Simulation summary

rigid-ion Morse (force field) run on tetragonal Ca2TiSnO6 [P4/mmm, no. 123] finished: cell volume per atom = 12 Å³/atom
mBJ run on rhombohedral GaSc2In2N5 [R3m, no. 160] finished: electron band mass = 0.26 m_e